Calculated properties

## nickel oxide NiO (R3̄m), uniaxial strain ε = +2.4% along [0001]
MACE-MPA-0 (machine-learned potential) results
strain-induced change in total energy: 5.384 meV per atom
tension-positive uniaxial stress: 7.756 GPa

## TaPF (P3m1), +1% uniaxial strain along [1-100]
DFT (LDA) results
volume per atom: 15.5 Å³/atom

## Ti₃CN₂ (P3̄m1), (0001) biaxial strain, ε = +1.5%
CHGNet 0.3.0 (machine-learned potential) results
volume per atom: 9.9 Å³/atom

## demicheleite-(Cl) (BiSCl) (Pnma), (001) biaxial strain, ε = +0.5%
DFT-r2SCAN results
m_h* (harmonic average over directions): 0.761 m0

## Pb₂CGe (Cm)
DFT-r2SCAN results
ρ: 8.361 g/cm^3
⟨d_NN⟩: 2.426 angstrom
lattice constant a: 13.59 angstrom
b-axis length: 4.060 angstrom
c-axis length: 7.286 angstrom
interaxial angle β in the conventional cell: 99.49 deg

## silver gold chloride Ag₂AuCl₃ (P3̄m1)
DFT-PBEsol results
remark: doubtful
DOS within ~0.2 eV of E_F: 0.043 states/eV per atom

## cesium niobium selenide CsNbSe₃ (Pm3̄m)
SevenNet-0 (machine-learned potential) results
frequency of the lowest Γ-point optical mode (negative values denote imaginary frequencies): -143.8 cm⁻¹

## B4AlP4As (Imm2)
DFT-PBEsol results
ΔH_f: -0.25 eV/atom

## MgO (Fm-3m)
DFT (LDA) results
lattice constant a: 4.162 angstrom
ρ: 3.714 g/cm^3
⟨d_NN⟩: 2.081 angstrom
minimum first-shell distance around Mg: 2.081 angstrom
longest Mg–neighbour distance in the first coordination sphere: 2.081 angstrom
measured: a = 4.203 Å (face-centred cubic), density 3.6 g/cm³ (periclase, specific gravity)

## Al-Ni compound AlNi (R3̄m)
DFT (LDA) results
remark: doubtful
mean Fermi speed: 6.579 10⁵ m/s

## copper indium gallium oxide Cu₂InGaO₄ (P3̄m1)
DFT-r2SCAN results
remark: without LO-TO splitting
top zone-centre optical mode: 740 cm⁻¹

## RhPtNi3Al10 (Pm)
DFT-PBEsol results
volume per atom: 15.7 Å³/atom

## gallium aluminum antimonide Ga₂Al₃Sb₅ (Cm), (001) biaxial strain, ε = -3%
GLLB-SC results
m_h* (harmonic average over directions): 0.152 m0

## indium aluminum nitride InAlN₂ (P3m1)
DFT-PBEsol results
electron band mass: 0.13 m0

## SiO2 (Fd-3m), at 3 GPa
DFT-PBE results
lattice constant a: 7.416 angstrom
ρ: 1.957 g/cm^3
⟨d_NN⟩: 1.606 angstrom
minimum first-shell distance around O: 1.606 angstrom
longest O–neighbour distance in the first coordination sphere: 1.606 angstrom
ΔV/V: -1.962 %
measured: SiO2 (α-cristobalite (cubic), Fd-3m) at ambient pressure: a = 7.16 Å (high-temperature cubic form); SiO2 (β-cristobalite, Fd-3m) at ambient pressure: density 2.2 g/cm³ (high-temperature form)

## GeSi₅ (P3m1), at p = 1 GPa
PBEsol0 results
calculated VBM–CBM gap: 1.74 eV